Computed values

1. Cd3Ga3Te2SeI3 (space group P31m): BLYP+D3 (remark: without LO-TO splitting) highest zone-center phonon 256 cm⁻¹
2. TiZrBa₂N₄ (space group #99): PBEsol electron effective mass 0.25 electron masses
3. TaFeO₄ (space group #119), (001)-plane biaxial strain: -2.4%: HSE06 (remark: doubtful: the result may have an error that comes from the set-up or the analysis) largest spin moment on one atom 4.104 μB; vs lab value: unstrained TaFeO4 (P42/mnm): ordered moment 2.96 μB (for Fe, 77 K)
4. Sn₄PbMgS₆ (space group #10): PBEsol bulk modulus 60 GPa